DFT results

Q: What does r²SCAN give for W3Ni3BP2 (P-62m, hexagonal)?
A: The bulk modulus is 286 GPa.